Simulation summary

- Pd₃₃Se₄ (No. 38): r2SCAN+rVV10 (remark: with most of the surface rearranged) mean surface energy of the equilibrium morphology 0.82 J/m², dominant facet family's share of the equilibrium crystal shape (ECS) area 67 %, flatness of the Wulff polyhedron 3.94, equilibrium crystal shape (ECS) elongation 1.02, E_form (5 nm NP) 0.093 eV/atom
- wolframite-type NiMoO₄: r2SCAN+U mean surface energy of the equilibrium morphology 0.81 J/m², dominant facet family's share of the equilibrium crystal shape (ECS) area 27 %, flatness of the Wulff polyhedron 1.17, equilibrium crystal shape (ECS) elongation 1.2, sphericity of the Wulff shape 0.92, E_form (5 nm NP) -1.673 eV/atom
- KHfTa₁₆Bi₂ (No. 99): r2SCAN+rVV10 mean surface energy of the equilibrium morphology 0.71 J/m², dominant facet family's share of the equilibrium crystal shape (ECS) area 78 %, flatness of the Wulff polyhedron 6.55, equilibrium crystal shape (ECS) elongation 1, sphericity of the Wulff shape 0.54, E_form (5 nm NP) 0.162 eV/atom
- Bi₃SbS₆ (No. 26): r2SCAN+D4 mean surface energy of the equilibrium morphology 0.35 J/m²
- TiO2 (P321): r2SCAN meta-GGA mean surface energy of the equilibrium morphology 1.06 J/m², flatness of the Wulff polyhedron 1.03, equilibrium crystal shape (ECS) elongation 1, sphericity of the Wulff shape 0.95, E_form (5 nm NP) -3.204 eV/atom; vs experiment: TiO2 (rutile, P42/mnm): mean surface energy 2.2 J/m² (surface enthalpy)
- Y2TaGeC2 (P63/mmc): r2SCAN meta-GGA mean surface energy of the equilibrium morphology 1.44 J/m², dominant facet family's share of the equilibrium crystal shape (ECS) area 49 %, flatness of the Wulff polyhedron 1, equilibrium crystal shape (ECS) elongation 1.66, E_form (5 nm NP) -0.465 eV/atom
- Cs₂Hf₁₅Al₃Bi₆ (No. 164): r2SCAN+rVV10 mean surface energy of the equilibrium morphology 0.40 J/m², dominant facet family's share of the equilibrium crystal shape (ECS) area 79 %, flatness of the Wulff polyhedron 7.4, equilibrium crystal shape (ECS) elongation 1, sphericity of the Wulff shape 0.51, E_form (5 nm NP) -0.153 eV/atom
- CaHgO₂ (No. 166): r2SCAN meta-GGA mean surface energy of the equilibrium morphology 0.48 J/m², dominant facet family's share of the equilibrium crystal shape (ECS) area 100 %, flatness of the Wulff polyhedron 1, equilibrium crystal shape (ECS) elongation 2.14, E_form (5 nm NP) -1.837 eV/atom
- Hf₁₂HgTl₂Pb₄B₆Bi₃ (No. 187): r2SCAN+rVV10 mean surface energy of the equilibrium morphology 0.69 J/m², dominant facet family's share of the equilibrium crystal shape (ECS) area 72 %, flatness of the Wulff polyhedron 4.76, equilibrium crystal shape (ECS) elongation 1
- CsAlTh₂Ti₂O₁₀ (No. 14): r2SCAN meta-GGA mean surface energy of the equilibrium morphology 0.59 J/m², dominant facet family's share of the equilibrium crystal shape (ECS) area 64 %, flatness of the Wulff polyhedron 3.27, equilibrium crystal shape (ECS) elongation 1.09, sphericity of the Wulff shape 0.70, E_form (5 nm NP) -3.396 eV/atom
- La2SbTe (P4/mmm), face: (0 0 1): r2SCAN+rVV10 mean surface energy of the equilibrium morphology 0.65 J/m², dominant facet family's share of the equilibrium crystal shape (ECS) area 67 %, flatness of the Wulff polyhedron 1, equilibrium crystal shape (ECS) elongation 1, sphericity of the Wulff shape 0.81, E_form (5 nm NP) -1.513 eV/atom
- Na₂ThOs₄Si₂P₂ (No. 139), face: (0 0 1): r2SCAN meta-GGA mean surface energy of the equilibrium morphology 0.69 J/m², dominant facet family's share of the equilibrium crystal shape (ECS) area 68 %, flatness of the Wulff polyhedron 4.56, equilibrium crystal shape (ECS) elongation 1, sphericity of the Wulff shape 0.65, E_form (5 nm NP) -0.453 eV/atom
- Cs₂HgSiTe₄ (No. 2): r2SCAN+rVV10 mean surface energy of the equilibrium morphology 0.20 J/m², dominant facet family's share of the equilibrium crystal shape (ECS) area 34 %, flatness of the Wulff polyhedron 1.25, equilibrium crystal shape (ECS) elongation 1.89, sphericity of the Wulff shape 0.83, E_form (5 nm NP) -0.601 eV/atom
- La₃BiN (No. 221): r2SCAN+rVV10 mean surface energy of the equilibrium morphology 0.90 J/m², dominant facet family's share of the equilibrium crystal shape (ECS) area 39 %, flatness of the Wulff polyhedron 1, equilibrium crystal shape (ECS) elongation 1, sphericity of the Wulff shape 0.96, E_form (5 nm NP) -0.996 eV/atom
- Li₂InRhF₈ (No. 18): r2SCAN meta-GGA mean surface energy of the equilibrium morphology 0.67 J/m², dominant facet family's share of the equilibrium crystal shape (ECS) area 36 %, equilibrium crystal shape (ECS) elongation 1.12, E_form (5 nm NP) -2.540 eV/atom
- CsK2LiBaMg3F12 (Cmcm): r2SCAN+rVV10 mean surface energy of the equilibrium morphology 0.35 J/m², dominant facet family's share of the equilibrium crystal shape (ECS) area 62 %, flatness of the Wulff polyhedron 3.35, equilibrium crystal shape (ECS) elongation 1.01, sphericity of the Wulff shape 0.69, E_form (5 nm NP) -3.588 eV/atom